Crystal  Case  Functional  Remark  Result
initially bare (1-102) surface of α-Al2O3 after O → 2 Cl exchange at 1.6 O sites per nm²  removal of one surface atom as AlCl3(g), surface unit cell of 1.22 nm²  rev-vdW-DF2//r2SCAN+rVV10  not checked against measurements; a rebuilt layer, which a real surface needn't reach; an upper bound  minimum removal energy over the sites sampled, any ligands coming from the surface 4.04 eV
a-HfO2 (6.7 OH/nm²)  surface Hf atom (bonded to 6 O; 1.7 Å below the adsorbate-free surface's top heavy atom) beside the adsorbed product of the step O-H* + O-Hf(NEtMe)3* → (O)2Hf(NEtMe)2* + HNEtMe (earlier: Hf(NEtMe)4 binds at O-H and loses NEtMe as HNEtMe), surface coverage 0.84 nm⁻²  r2SCAN ΔSCF on r2SCAN+rVV10 geometries  its lab check passed, but had no case like this; one small patch, and a learned potential made the glass; its calibration, in a metal, may not carry over; the product may have lower forms; less sure for a transition metal in a compound  Hf 4f7/2 core ionization energy (relative to the vacuum level of the surface with no adsorbate, calibrated using one experimental peak) 20.49 eV